Calculated properties

HSE06 hybrid DFT predicts that Zn8S5Se2Te (P3m1) (+0.75% biaxial strain in the (0001) plane) has an onset of strong absorption (10 per μm) of 3.880 eV, a reflectance at 589 nm of 18.77 %, a refractive index at 589 nm of 2.529, an extinction coefficient at 589 nm of 0.010, a refractive index at 193 nm of 3.063 and an extinction coefficient at 193 nm of 1.905.
DFT (PBEsol) gives Mg4ZnCdO6 (C2) an onset of strong absorption (10 per μm) of 3.671 eV, a reflectance at 589 nm of 12.47 %, a refractive index at 589 nm of 2.092, an extinction coefficient at 589 nm of 0.000, a refractive index at 193 nm of 2.199 and an extinction coefficient at 193 nm of 0.748.
SCAN+rVV10 gives Ca2YSbO6 (Fm-3m) an onset of strong absorption (10 per μm) of 5.572 eV, a reflectance at 589 nm of 10.37 %, a refractive index at 589 nm of 1.950, an extinction coefficient at 589 nm of 0.000, a refractive index at 193 nm of 2.811 and an extinction coefficient at 193 nm of 1.179.
r2SCAN meta-GGA predicts that MgPb3S3Se (R3m) (+1.5% biaxial strain in the (0001) plane) has an onset of strong absorption (10 per μm) of 2.357 eV, a reflectance at 589 nm of 38.33 %, a refractive index at 589 nm of 4.231, an extinction coefficient at 589 nm of 0.282, a refractive index at 193 nm of 1.150 and an extinction coefficient at 193 nm of 1.609.
HSE06 hybrid DFT predicts that CdZnS2 (Amm2) has an onset of strong absorption (10 per μm) of 3.357 eV, a reflectance at 589 nm of 21.74 %, a refractive index at 589 nm of 2.746, an extinction coefficient at 589 nm of 0.055, a refractive index at 193 nm of 2.094 and an extinction coefficient at 193 nm of 1.937.
Hartree-Fock gives InNbP2O8 (C2/m) (at 3 GPa) an onset of strong absorption (10 per μm) of 8.745 eV, a reflectance at 589 nm of 5.725 %, a refractive index at 589 nm of 1.629, an extinction coefficient at 589 nm of 0.000, a refractive index at 193 nm of 1.745 and an extinction coefficient at 193 nm of 0.000.
DFT (PBEsol) predicts that MgZnSnO4 (Cm) has an onset of strong absorption (10 per μm) of 3.567 eV, a reflectance at 589 nm of 12.84 %, a refractive index at 589 nm of 2.115, an extinction coefficient at 589 nm of 0.064 and an extinction coefficient at 193 nm of 0.626.
r2SCAN meta-GGA gives cadmium metaniobate (C2/m) an onset of strong absorption (10 per μm) of 4.526 eV, a reflectance at 589 nm of 14.71 %, a refractive index at 589 nm of 2.244, an extinction coefficient at 589 nm of 0.000, a refractive index at 193 nm of 2.018 and an extinction coefficient at 193 nm of 1.486.
DFT (PBEsol) gives In2PbZrO6 (R3) an onset of strong absorption (10 per μm) of 2.839 eV, a reflectance at 589 nm of 19.60 %, a refractive index at 589 nm of 2.589, an extinction coefficient at 589 nm of 0.000, a refractive index at 193 nm of 1.703 and an extinction coefficient at 193 nm of 1.523.
PBE0-1/3 predicts that Sr2Ca2AsBiO (I4mm) has an onset of strong absorption (10 per μm) of 3.692 eV, a reflectance at 589 nm of 19.93 %, a refractive index at 589 nm of 2.612, an extinction coefficient at 589 nm of 0.000, a refractive index at 193 nm of 2.117 and an extinction coefficient at 193 nm of 1.934.
evGW0@r2SCAN gives Al4CO4 (Cmc21) (+2.25% shear strain between [010] and [100]) an onset of strong absorption (10 per μm) of 7.149 eV, a reflectance at 589 nm of 6.573 %, a refractive index at 589 nm of 1.690, an extinction coefficient at 589 nm of 0.000, a refractive index at 193 nm of 1.980 and an extinction coefficient at 193 nm of 0.003. As measured, unstrained Al4CO4 (orthorhombic) has a refractive index of 2.01 (at 589 nm, greatest principal value).
DFT (PBEsol) gives Li4CdN2 (C2/m) (+1.2% biaxial strain in the (0001) plane) an onset of strong absorption (10 per μm) of 1.967 eV, a reflectance at 589 nm of 32.28 %, a refractive index at 589 nm of 3.477, a refractive index at 193 nm of 1.511 and an extinction coefficient at 193 nm of 1.235.
SCAN gives W3MoO12 (I4mm) an onset of strong absorption (10 per μm) of 2.048 eV, a reflectance at 589 nm of 24.96 %, a refractive index at 589 nm of 2.892, a refractive index at 193 nm of 1.434 and an extinction coefficient at 193 nm of 0.913.
r2SCAN meta-GGA gives Bi2InO4F (C2/m) (-0.8% biaxial strain in the (001) plane) an onset of strong absorption (10 per μm) of 3.824 eV, a reflectance at 589 nm of 17.67 %, a refractive index at 589 nm of 2.450, an extinction coefficient at 589 nm of 0.000, a refractive index at 193 nm of 2.465 and an extinction coefficient at 193 nm of 1.379.
DFT (PBEsol) gives LiNbO3-type ZnGeO3 (R3c) (-1.6% biaxial strain in the (11-20) plane) an onset of strong absorption (10 per μm) of 3.655 eV, a reflectance at 589 nm of 15.21 %, a refractive index at 589 nm of 2.279, an extinction coefficient at 589 nm of 0.013, a refractive index at 193 nm of 2.300 and an extinction coefficient at 193 nm of 0.677.
DFT (PBEsol) predicts that coesite (silicon(IV) oxide) (+2% biaxial strain in the (100) plane) has an onset of strong absorption (10 per μm) of 7.340 eV, a reflectance at 589 nm of 6.030 %, a refractive index at 589 nm of 1.651, an extinction coefficient at 589 nm of 0.000, a refractive index at 193 nm of 1.902 and an extinction coefficient at 193 nm of 0.005. When unstrained SiO2 (moganite, C2/c) is measured, the refractive index is 1.52 (at 589 nm, mean index).
r2SCAN meta-GGA gives zinc fluorogermanate (P-31c) an onset of strong absorption (10 per μm) of 6.647 eV, a reflectance at 589 nm of 3.788 %, a refractive index at 589 nm of 1.483, an extinction coefficient at 589 nm of 0.000, a refractive index at 193 nm of 1.700 and an extinction coefficient at 193 nm of 0.115.
HSE06 hybrid DFT gives post-perovskite magnesium metagermanate (Cmcm) (+1% biaxial strain in the (100) plane) an onset of strong absorption (10 per μm) of 5.933 eV, a reflectance at 589 nm of 8.912 %, a refractive index at 589 nm of 1.851, an extinction coefficient at 589 nm of 0.000, a refractive index at 193 nm of 2.080 and an extinction coefficient at 193 nm of 0.217. In the lab, unstrained MgGeO3 (phase not stated) shows a refractive index of 1.741 (at 589 nm, least principal value).
PBEsol0 gives Hg2Zn2SeTe3 (P-4m2) an onset of strong absorption (10 per μm) of 2.426 eV, a reflectance at 589 nm of 27.89 %, a refractive index at 589 nm of 3.200, an extinction coefficient at 589 nm of 0.331, a refractive index at 193 nm of 2.358 and an extinction coefficient at 193 nm of 2.052.
HSE06 hybrid DFT gives Ca2NbBiO6 (R3) an onset of strong absorption (10 per μm) of 4.115 eV, a reflectance at 589 nm of 14.04 %, a refractive index at 589 nm of 2.198, an extinction coefficient at 589 nm of 0.000, a refractive index at 193 nm of 2.503 and an extinction coefficient at 193 nm of 1.325.
HSE06+D3 gives AsSeBr (P3m1) an onset of strong absorption (10 per μm) of 2.136 eV, a reflectance at 589 nm of 35.55 %, a refractive index at 589 nm of 3.903, an extinction coefficient at 589 nm of 0.427, a refractive index at 193 nm of 1.105 and an extinction coefficient at 193 nm of 2.472.
WC predicts that LiAgCrO4 (I-4) has an onset of strong absorption (10 per μm) of 2.151 eV, a reflectance at 589 nm of 24.80 %, a refractive index at 589 nm of 2.931, an extinction coefficient at 589 nm of 0.370, a refractive index at 193 nm of 2.041 and an extinction coefficient at 193 nm of 0.892.
r2SCAN50 gives NaCaAs (F-43m) (on the lattice of NaCaP) an onset of strong absorption (10 per μm) of 4.928 eV, a reflectance at 589 nm of 13.45 %, a refractive index at 589 nm of 2.158, an extinction coefficient at 589 nm of 0.000, a refractive index at 193 nm of 3.108 and an extinction coefficient at 193 nm of 1.150.
MGGAC gives Mg5HgS4Se2 (P3m1) (-3% biaxial strain in the (11-20) plane) an onset of strong absorption (10 per μm) of 4.274 eV, a reflectance at 589 nm of 13.99 %, a refractive index at 589 nm of 2.195, an extinction coefficient at 589 nm of 0.002, a refractive index at 193 nm of 2.863 and an extinction coefficient at 193 nm of 0.790.
r2SCAN-L predicts that Y6ScInN8 (P2/m) has an onset of strong absorption (10 per μm) of 1.621 eV, a reflectance at 589 nm of 28.92 %, a refractive index at 589 nm of 3.090, an extinction coefficient at 589 nm of 0.813, a refractive index at 193 nm of 2.394 and an extinction coefficient at 193 nm of 1.440.
r2SCAN meta-GGA gives AuAlS2 (R3m) an onset of strong absorption (10 per μm) of 2.498 eV, a reflectance at 589 nm of 30.72 %, a refractive index at 589 nm of 3.483, an extinction coefficient at 589 nm of 0.107, a refractive index at 193 nm of 2.694 and an extinction coefficient at 193 nm of 1.752.
DFT-LDA gives chalcopyrite cadmium germanium diphosphide (+0.8% biaxial strain in the (110) plane) an onset of strong absorption (10 per μm) of 1.668 eV, a reflectance at 589 nm of 43.88 %, a refractive index at 589 nm of 4.205, an extinction coefficient at 589 nm of 1.696, a refractive index at 193 nm of 1.305 and an extinction coefficient at 193 nm of 2.491. When unstrained CdGeP2 (chalcopyrite, I-42d) is measured, the refractive index is 3.15 (at 10600 nm).
DFT (PBEsol) predicts that K2CuAgHf2O6 (Amm2) has an onset of strong absorption (10 per μm) of 3.135 eV, a reflectance at 589 nm of 15.08 %, a refractive index at 589 nm of 2.269, an extinction coefficient at 589 nm of 0.000, a refractive index at 193 nm of 1.947 and an extinction coefficient at 193 nm of 0.694.
DFT (PBEsol) gives Ag3CuS2 (I41/a) (-0.8% biaxial strain in the (001) plane) an onset of strong absorption (10 per μm) of 1.663 eV, a reflectance at 589 nm of 41.73 %, a refractive index at 589 nm of 4.108, a refractive index at 193 nm of 1.727 and an extinction coefficient at 193 nm of 1.728.
r2SCAN meta-GGA gives GaAl2B2P5 (R3m) an onset of strong absorption (10 per μm) of 3.140 eV, a reflectance at 589 nm of 28.81 %, a refractive index at 589 nm of 3.316, an extinction coefficient at 589 nm of 0.047, a refractive index at 193 nm of 1.888 and an extinction coefficient at 193 nm of 3.107.
r2SCAN meta-GGA gives BeCd2Te3 (Cmc21) an onset of strong absorption (10 per μm) of 2.910 eV, a reflectance at 589 nm of 26.68 %, a refractive index at 589 nm of 3.136, an extinction coefficient at 589 nm of 0.045, a refractive index at 193 nm of 1.567 and an extinction coefficient at 193 nm of 2.361.
DFT (PBEsol) gives ytterbium diiodide (Pnnm) (+5.4% shear strain between [001] and [100]) an onset of strong absorption (10 per μm) of 4.384 eV, a reflectance at 589 nm of 14.54 %, a refractive index at 589 nm of 2.232, an extinction coefficient at 589 nm of 0.000, a refractive index at 193 nm of 2.072 and an extinction coefficient at 193 nm of 1.765.